Calculated properties

Zr6C2PN [R3] by rSCAN (remark: doubtful: it includes the strain energy of another functional's geometry) → enthalpy of mixing ΔH_mix from the R3c end members Zr3CN and Zr3CP 15.66 meV/atom